DFT results

| Crystal | Symmetry | Theory | Remark | Energy of mixing from Hf2NbVN4 and Zr2NbVN4 in the Cm structure [meV/atom] |
|---|---|---|---|---|
| HfZr3Nb2V2N8 | P1 | DFT-HSE06 | doubtful: the cells may differ in a second way, such as a distortion that only some of them made, so their differences needn't come from the stated change | -3.905 |